Calculated properties

* Sn3Ge4Si3 [Cm], -3% biaxial strain in the (001) plane: r²SCAN lattice parameter a 13.34 Å, unit-cell parameter b 4.005 Å, c 10.17 Å, density 5.037 g/cc, average distance from each atom to its closest neighbor 2.447 Å, min. Sn–1NN distance 2.534 Å
* BiSb₃Se₂Te₄, 2D slab, ε = +1% along the shortest lattice translation, zero transverse strain: HSE06@PBE (remark: doubtful: the step to a band edge, which was taken from another method's bands, may not hold here) calculated electronic band gap 1.05 eV